{"compound": "Ge–O bond cleavage in Ge(OH)3-OGe(OH)3 (a cluster model of GeO2) by OH⁻ in aqueous solution", "system": "no additional explicit waters, 1 M etchant, associative pathway", "method": "ωB97M-V/C-PCM//B3LYP-D4", "remark": "this method missed its lab check; the change with temperature is unreliable; with so few waters the barrier may be far off", "per-bond log10 TST rate (rate in s⁻¹) for 1 M etchant at T = 80 °C": 8.1}
{"compound": "hydrolytic cleavage of the scandium–oxygen bond of the Sc2O3 model compound Sc(OH)F(H2O)-OSc(OH)2(H2O) by H3O⁺ in aqueous acid", "system": "explicit solvation by 3 extra waters, 1 molar etchant, hydrolytic mechanism", "method": "ωB97M-V/C-PCM//B3LYP-D4", "remark": "this method missed its lab check; the change with temperature is unreliable; the metal has fewer neighbors than in many solids, so may react far more easily than its film; the metal may hold too few waters; ωB97M-V's barriers on metals are below measured ones; forms with a further bridge, which can be much lower, were left out", "per-bond log10 TST rate (rate in s⁻¹) for 1 M etchant at T = 80 °C": 5.7, "per-bond log10 TST rate (rate in s⁻¹) for 1 M etchant at T = 160 °C": 7.0}
{"compound": "reaction of the F⁻ anion with TaO(OH)2–OTaO(OH)2 (model compound for Ta2O5) that cleaves the Ta–O linkage in water", "system": "plus 3 explicit H2O, etchant conc. 1 M, route beginning with attachment of the incoming group to the metal", "method": "ωB97M-V/C-PCM//B3LYP-D4", "remark": "this method missed its lab check; the change with temperature is unreliable; the metal has fewer neighbors than in many solids, so may react far more easily than its film; the metal may hold too few waters; ωB97M-V's barriers on metals are below measured ones; forms with a further bridge, which can be much lower, were left out", "per-bond log10 TST rate (rate in s⁻¹) for 1 M etchant at T = 80 °C": 1.7}
{"compound": "the aqueous cleavage of the Si-Ge bond of SiH2(GeH3)-GeH3 (a cluster model of SiGe) by water", "system": "1 further explicit water, in pure water, direct path with no adduct", "method": "PBE0-D3(BJ)/SMD//B3LYP-D4", "remark": "this method missed its lab check; the change with temperature is unreliable; ωB97M-V's barriers for Ge and SiGe are far above those from measured etch rates", "log10 of the Eyring rate constant per bond (s⁻¹) in pure water at 80 °C": -9.2, "log10 of the Eyring rate constant per bond (s⁻¹) in pure water at 160 °C": -6.3}